Mg-Ga compound Mg2Ga3 (space group R-3m) / PET-OMat-S (machine-learned potential) / wavenumber of the lowest-lying optical phonon at the Brillouin zone centre (negative if imaginary) 49.88 cm-1
hR24-WB3 (space group R-3m) / rSCAN / ΔEf -0.31 eV atom⁻¹
MgPbHg2S4 (space group Cm) / hybrid DFT (HSE06) / computed lowest direct bandgap 1.643 eV / hole effective mass (harmonic mean over directions) 0.840 mₑ
HfRu4Pt (space group F-43m), on the lattice of HfCo4Pt / hybrid DFT (HSE06) / computed band-gap energy 0.00 eV
Nb-Mn compound Nb2Mn (space group I4/mcm) / OFR2 / average DOS within approximately ±0.2 eV of the Fermi level 1.061 states/eV per atom / near-EF spin polarization -3.02 % / maximum site-projected spin moment 1.374 μB
InAl2P3 (indium aluminum phosphide) (space group I-4m2), keeping the InAl2As3 lattice / hybrid DFT (HSE06) / computed lowest direct bandgap 2.221 eV
rock-salt barium monotelluride (space group Fm-3m) / DFT-PBEsol / lattice parameter a 6.954 angstrom / theoretical density 5.234 g/cm3 / average distance from each atom to its closest neighbor 3.477 angstrom / shortest Ba nearest-neighbour distance 3.477 angstrom / longest Ba–X distance (X = first-shell neighbor) 3.477 angstrom [measured: a = 6.99 Å (rock-salt, 298 K), density 5.13 g/cm³ (298 K)]
Sn2C (space group Fm-3m) / DFT-PBEsol / average DOS within approximately ±0.2 eV of the Fermi level 0.283 states/eV per atom / ⟨vF⟩ 7.560 10⁵ m/s